TlGaPAs (#25), under uniaxial strain of +2% in the [001] direction | r2SCAN+D3(BJ) | E_strain: 2.008 meV per atom | axial stress under uniaxial loading (tensile positive): 1.349 GPa
alpha-titanium (#194), ε = +1.5% along [1-100], all other strain components zero | GFN1-xTB (tight binding) | E_strain: 4.433 meV per atom | axial stress under uniaxial loading (tensile positive): 3.498 GPa